Crystal	Space group	System	Functional	Remark	Result
the transition state of the gas-phase protolysis Ni(acac)2 + HI → Ni(acac)I + Hacac	-	triplet path; Hacac: acetylacetone (enol), acac: acetylacetonate	ωB97X-V	-	absolute value of the imaginary frequency 462 cm-1; sum of Hirshfeld charges on the atoms of the first reactant 0.31 e; summed atomic spin populations Σρ_spin of the reactant 1 fragment 2.00
hexagonal boron nitride	-	hydrogen interstitial, net magnetization 1 μB (q = 0), 0 μB (q = -1)	DD-r2SCAN + one-dimensional multiphonon theory with HSE06 coupling	one charge is never the lowest (negative U); such values missed their lab check badly, and real capture can be far faster	electron capture cross section by direct multiphonon emission at room temperature for the defect in charge state 0 1.2e-21 cm²
Si3H8(ad) → SiH3SiHSiH3(ad) + H(ad) on Co/Si-terminated CoSi(100) precovered with CO at 3.4 × 10¹⁴ cm⁻²	-	slab area 1.17 × 10⁻¹⁴ cm² per cell	harmonic transition-state theory on r2SCAN+rVV10//rev-vdW-DF2	the same calculation in rev-vdW-DF2 missed its lab check on clean surfaces' barriers; it may split as it lands; the barrier may be too low, as DFT didn't follow the whole path; the slab's lower magnetic state isn't used	200 °C forward rate constant, log10(k/s⁻¹) 12.1; 300 °C forward rate constant, log10(k/s⁻¹) 12.5; 400 °C forward rate constant, log10(k/s⁻¹) 12.7
α-cristobalite SiO2(101) slab bearing 4.9 single silanols (≡Si-OH) per square nanometer of surface	-	band of the Si-O stretch of OH bonded to Si (mixed with the motion of the slab's own bonds; 2 modes per cell) at the reacting site before the step O-HfBr3* + NH3 → O-HfBr2(NH2)* + HBr (earlier: HfBr4 binds at O-H and loses Br as HBr), computational cell 1.6 nm² in area	r2SCAN+rVV10	such values missed their lab check in r2SCAN+rVV10	lower end of the band's harmonic frequency range 962 cm-1; harmonic wave number of the uppermost mode in the band 988 cm-1; harmonic wavenumber ν̃ probed by a surface-normal electric field 965 cm-1; harmonic vibrational frequency (E ∥ surface) 980 cm-1
one O atom on free-standing monolayer 1H-MoS2 with a double S vacancy spanning both faces at minimum separation	-	TS geometry for crossing the membrane	HSE06-D3(BJ) on r2SCAN+rVV10 geometries	bonds of the sheet break open	total spin magnetic moment 2 Bohr magnetons; largest opposing on-site moment, absolute value inside the PAW augmentation sphere 0.10 Bohr magnetons; magnitude of the largest atomic moment in its PAW sphere 0.64 Bohr magnetons; computed zone-center energy gap in a periodic sheet of 79 atoms 1.14 eV
wurtzite aluminium nitride	P63mc, #186	pair made of a substitutional magnesium impurity at the aluminum site and the hydrogen interstitial, total magnetization (μB): 0 for q = 0, 1 for q = -1, metastable minimum for q = -1	HISS	one charge is never the lowest (negative U); one vibration describes it poorly; such values missed their lab check	Huang–Rhys S of the final charge state 0 after a vertical transition at the geometry of charge state -1 21; energy of the effective phonon mode at charge 0, 1D configuration coordinate for the 0/-1 transition 208 meV; energy of the effective phonon mode at charge -1, 1D configuration coordinate for the 0/-1 transition 77 meV; emission linewidth at 0 K for hole capture by the -1 charge state 1.02 eV
zinc-blende SiGe	F-43m	Ag on Si's site, an ordered alloy, charge -2, spin 1/2, about C1 symmetry, nucleus: Si with 4 Ge at 2.40 to 2.41 Å, 6.01 Å from the atom with the most spin	PBEsol on HSE06 geometries	the isotropic part lacks core polarization	isotropic hyperfine interaction with the ²⁹Si nucleus -16.7 MHz; ²⁹Si anisotropic hyperfine parameter b (with A∥ = a + 2b) -3.43 MHz
cation–anion codoped Pca2₁ ZrO2 (Al on 3.12% of cation sites, Cl on 1.56% of anion sites)	-	fully relaxed (zero stress), one Zr31AlO63Cl SQS realization, single ferroelectric domain, Voigt axes 1 ∥ long lattice vector and 3 ∥ P counted from fluorite	r2SCAN+rVV10	-	electronic (clamped-ion) part of the piezoelectric coefficient e33 0.62 C/m²; internal-relaxation part of the piezoelectric stress coefficient e33 -2.44 C/m²; elastic stiffness coefficient C33, clamped-ion contribution 421 GPa
CoSi2(111) (bare, Si-Co-Si termination)	-	C atom (bonded to H, 2 C and Ni; one of 6 alike) of intact adsorbed NiCp2, coverage = 0.91/nm2	PBEsol ΔSCF on r2SCAN+rVV10 geometries	not checked against measurements; partly dissociated, with a bond stretched by over 18%	work-function-corrected C 1s binding energy shift vs. C with 4 bonded H neighbours in CH4 vapour (Φ of the adsorbate-free surface added) -1.27 eV
elementary step SiCl2* → SiCl* + Cl* on the Si termination of Mo3Si(110) at 11.8 nm⁻² O precoverage	-	slab area 1.35 × 10⁻¹⁴ cm² per cell	harmonic transition-state theory on rev-vdW-DF2	this method missed its lab check on clean surfaces' barriers; the surface itself rearranges; the layer rearranges into a higher form than its reference, and a lower one may exist; the layer has a lower arrangement that the search missed; the saddle has no imaginary mode on a rigid slab	200 °C forward rate constant, log10(k/s⁻¹) 7.3; 300 °C forward rate constant, log10(k/s⁻¹) 8.1; 400 °C forward rate constant, log10(k/s⁻¹) 8.7
the gas-phase dissociation Sn(allyl)Me3 → Sn(allyl)Me2 + CH3	-	-	CCSD(T)//ωB97X-D3(BJ)	not checked against measurements	bond dissociation energy at 0 K 2.96 eV
antipolar Pbca phase of ZrO2 with 3.12% of anion sites occupied by N and 1.56% of O sites left vacant for charge compensation	-	epitaxially matched to polar-phase (111) at +2% in-plane biaxial strain, oriented to minimize its own energy, Zr32O61N2 cell	LDA	not checked against measurements	ΔE vs. polar Pca21 film -4.1 meV per formula unit
O vacancy in a stack of monoclinic HfO2(001) sandwiched between Ti3AlC(001) electrodes	-	in m-HfO2, 9.3 Å from the outermost atomic plane of the electrode at interface 2, coordinated by 4 Hf, 7.5×10¹³ cm⁻²	LAK	one site in one model; not checked against measurements	formation energy with E_F at the electrode Fermi level, relative to O2 molecules 6.72 eV; energy change on transferring O from this site to an interstitial site within the gate metal (negative if favorable) 2.88 eV; ΔE(O at this site + existing V_C in electrode → O on the C site), negative if downhill 1.56 eV; reaction energy for moving this site's oxygen atom to the nearer interface (negative = exothermic) 1.49 eV
clean Si(100)-p(2×2) surface with asymmetric dimers	-	C atom (bonded to 3 H and C; one of 9 alike) of intact adsorbed Ta(NtBu)(NEt2)3, coverage = 0.42/nm2	r2SCAN on r2SCAN+rVV10 geometries	at best metastable, as a reacted form is lower	ground-state q_Bader(C) -0.03 e; C Bader charge (core-hole state, incl. hole charge) -1.10 e; gain in QTAIM electron population of the adsorbate due to the core hole (exaggerates the charge transfer) 0.20; CLS_max − CLS_min for C 1s over like atoms (initial state) 0.31 eV
gaseous CuCp(CNMe)	-	name: (cyclopentadienyl)(methyl isocyanide)copper	binary-encounter-Bethe (BEB) theory on G0W0 levels//ωB97X-D3(BJ)	not checked against measurements	total EI cross section (50 eV) 21.4 Å²; total EI cross section (70 eV) 23.0 Å²; total EI cross section (100 eV) 22.9 Å²; total EI cross section (200 eV) 19.1 Å²; total EI cross section (500 eV) 11.9 Å²; total EI cross section (1000 eV) 7.47 Å²
amorphous Ga2O3	-	one N2 molecule, at one cell's bottleneck, centred 1.81 Å from the nearest atom of the undisturbed glass, closest contact N to O 2.26 Å	r2SCAN on r2SCAN+rVV10 geometries	not checked against measurements; a learned potential made the glass; bonds of the glass change; for the intact gas, which may also react with the glass; the barrier is only a lower bound for its path	activation energy for permeation, from the gas phase to the top of the easiest path through the glass 3.81 eV; diffusion energy barrier ΔE_diff (top of the easiest pathway through the glass, with the lowest-energy site as zero) 2.56 eV